Calculations on a (001)-oriented Ca1 Cs2 I6 Sn1 surface (P2₁/c) with r²SCAN+rVV10 yield a specific surface energy of 0.22 J/m2.